r2SCAN meta-GGA gives CuAl2S4 [Fd-3m] a minimum Grüneisen parameter of zone-center modes above 50 cm⁻¹ of 0.05, a mode Grüneisen parameter γi for the highest zone-centre optical mode of 1.75, a pressure derivative of the highest zone-centre vibrational frequency of 7.74 cm⁻¹ per GPa, an ω_max(Γ) without LO-TO splitting of 414 cm-1, a pressure coefficient of the highest-frequency Raman mode of 5.58 cm⁻¹ per GPa and a B (hydrostatic compression) of 94 GPa.
r2SCAN, for the best-conducting or the mean polarisation gives monoclinic Zr5O2 [#15] (remark: above a zero of ε1 at 0.35 eV that is too damped to count) a first plasmon energy Ep (best-conducting or mean polarisation) of 15.04 eV.
r2SCAN meta-GGA predicts that hexagonal Ti4SiN3 [#194] has a r2SCAN pairing gap variation over the Fermi surface, with spin-orbit correction if any of 43 %, a clean-limit London penetration depth (r2SCAN, with any spin-orbit correction) of 58 nm, a r2SCAN superconducting coherence length in the clean limit, including any spin-orbit correction of 54 nm, a λ × mean-squared phonon energy from r2SCAN (SOC correction included, if any) of 1069 meV² and a logarithmic average phonon frequency ω_log in r2SCAN, including any spin-orbit correction of 32.0 meV.
HSE06 hybrid DFT gives In2GeS [I-42d] a calculated smallest direct band-gap energy Eg,dir of 0.59 eV, a mass density of 4.98 g/cc and a formation energy with respect to competing phases of 37 meV/atom.
HSE06 hybrid DFT gives MgZrN2 [I41/amd] a calculated E_gap of 1.60 eV.
r2SCAN meta-GGA gives TaBSe [R-3m] a bulk elastic modulus of 57 GPa.
r2SCAN meta-GGA gives the (001) surface of Th2Mo2C3 [C2/m] an electron work function of 3.83 eV.
r2SCAN meta-GGA predicts that tetragonal Ag8Cu [#139] has an E_f of 0.03 eV atom⁻¹.